Computed values

Formula & Theory & d$_{min}$(adatom–Cu) at the lowest-energy adsorption site [Å] & Adatom z coordinate at its ground-state site, with the clean surface's topmost atom at z = 0 [Å] & Bader partial charge at the energetically preferred site [e] & Adatom local spin magnetic moment, magnitude, by Hirshfeld analysis at the energetically most favorable site [μB] & Energy in the hcp hollow less that in the fcc hollow [eV] \\
\hline
isolated platinum adatom on the (111) surface of copper subjected to 3% tensile biaxial strain & r2SCAN+rVV10 & 2.40 & 1.78 & -0.51 & 0.00 & 0.064 \\